DFT results

1. alpha-Al<sub>2</sub>O<sub>3</sub>, C<sub>Al</sub>–H<sub>i</sub> complex, charge +2, atom: O with 1 C at 1.29 Å and 2 Al at 1.98 to 1.99 Å, 1.3 Å from the defect: PBEsol ΔSCF on r²SCAN geometries (remark: such values missed their lab check) E<sub>B</sub>(O 1s) − E<sub>B</sub>(O 1s, perfect crystal) 3.21 eV